When Re2AlSi2 in I4/mmm is calculated with linear response in PBEsol, the total EPC strength is 0.46. We ran DFT-HSE06 on Rb2TiO3 in Cmcm and found that its calculated minimum direct band gap is 5.25 eV. We ran DFT-r2SCAN on BaBePb3 in Pm-3m and found that its integrated solar absorptance A_sol of an optically flat surface is 25 %, its negative of the ratio of the real to the imaginary part of the permittivity at 532 nm is 1.02, its optical reflectance for 532 nm light is 70 %, its luminous transmittance in daylight (10 nm film) is 27 % and its reflectance difference between polarizations at 532 nm is 0 points. We ran DFT-HSE06 on C₂InNaO₆ in No. 15 and found that its V/N is 11.7 Å³/atom. We ran DFT-r2SCAN on Na2LiBiO4 in P2/c and found that its magnetic moment per atom is 0.00 Bohr magnetons per atom. We ran DFT-PBE on AcAlSi in No. 187 and found that its V/N is 25.1 Å³/atom. We ran optB86b-vdW on Se₂SnSr in No. 9 and found that its E_form is -1.31 eV per atom. We ran r²SCAN+rVV10 on V2OBr4 in C2/m and found that its magnetic moment per atom is 0.57 Bohr magnetons per atom. We ran DFT-HSE06 on CsO₃Sb in No. 148 and found that its calculated minimum direct band gap is 4.57 eV. We ran DFT-PBEsol on AlCl₆Cs₂Li in No. 225 and found that its magnetic moment per atom is 0.00 Bohr magnetons per atom. When thallium(I) molybdate in No. 70 is calculated with DFT-HSE06, the calculated minimum direct band gap is 3.90 eV. We ran DFT-HSE06 on NaBiSe2 in C2/c and found that its calculated minimum direct band gap is 1.25 eV.